First-principles data

Formula & Symmetry & Method & Optical dielectric constant (real part, 633 nm) & Im(ε) at 633 nm \\
\hline
Y-Rh-In compound Y$_{2}$Rh$_{4}$In$_{3}$ & #64 & r²SCAN & -3.5 & 19 \\
barium silver arsenide Ba$_{3}$Ag$_{2}$As$_{4}$ & #12 & r2SCAN+rVV10 & 7.0 & 8.9 \\
La-Pd-Pt compound La$_{5}$Pd$_{5}$Pt$_{2}$ & #12 & r²SCAN & 0.36 & 15 \\
rhodium diselenide (RhSe$_{2}$) & #58 & r²SCAN & 13 & 12 \\
Rh-Pd-Be compound RhPd$_{2}$Be$_{3}$ & #123 & r²SCAN & -2.0 & 20 \\
CaRh6Se8 & R-3 & r²SCAN & 2.6 & 18 \\
Mn$_{2}$Co$_{2}$Ir$_{2}$AlSi & #115 & r²SCAN & 13 & 15 \\
MnTi3C2As2 & No. 156 & r²SCAN & 4.5 & 19 \\
Ca-In compound CaIn & #139 & r²SCAN & -7.8 & 15 \\
europium tin arsenide Eu$_{5}$Sn$_{2}$As$_{6}$ & #55 & r2SCAN+rVV10 & 11 & 7.9 \\
NiGeTe & #31 & r²SCAN & 5.1 & 34 \\
Sc-Co compound Sc$_{2}$Co & #140 & r²SCAN & -0.50 & 21 \\
Ba2Pt3InGa4 & P-4m2 & r²SCAN & -5.7 & 16 \\
gold zinc germanide Au$_{6}$Zn$_{8}$Ge & #148 & r²SCAN & -15 & 21 \\
Sr-Mg-In compound SrMg$_{2}$In$_{2}$ & #129 & r²SCAN & -5.0 & 16 \\
Sc$_{8}$PSe$_{3}$S$_{3}$ & #166 & r²SCAN & -4.5 & 8.6 \\
Ag-Sn compound Ag$_{2}$Sn & #139 & r²SCAN & -7.5 & 17 \\
Ba2Pd6InP & R-3m & r²SCAN & 3.4 & 15 \\
Hf-Ni compound HfNi$_{5}$ & #216 & r²SCAN & -11 & 24 \\
strontium copper silver germanide SrCuAgGe$_{2}$ & #119 & r²SCAN & 2.6 & 7.5 \\
lithium gold germanide Li$_{2}$AuGe & #216 & r²SCAN & -6.7 & 2.5 \\
Ca-Zn-Ga-Al compound CaZnGaAl$_{2}$ & #107 & r²SCAN & 16 & 29 \\
Ba-Sr-Ag-Au compound BaSrAgAu & #38 & r²SCAN & -4.3 & 7.9 \\
Pd2Pt2Au3 & C2/m & r²SCAN & -13 & 19 \\
hafnium zirconium antimonide Hf$_{2}$ZrSb & #63 & r²SCAN & -1.5 & 25 \\
Sr-Ca-Sn compound SrCa$_{2}$Sn$_{9}$ & #123 & r²SCAN & -32 & 20 \\
Mg2AgAl3 & R-3m & r²SCAN & -22 & 24 \\
Sc5Mg2RuRh2 & P4/mbm & r²SCAN & -5.2 & 17 \\
Zr-Rh-Pt compound Zr$_{2}$Rh$_{5}$Pt & #55 & r²SCAN & -2.4 & 17 \\
W-Mo-Sn compound WMoSn & #139 & r²SCAN & 28 & 34 \\
Sr2Pd4AsP3 & P-4m2 & r²SCAN & -7.5 & 8.8 \\
Ni-Zn-In compound Ni$_{4}$Zn$_{3}$In & #166 & r²SCAN & -6.2 & 12 \\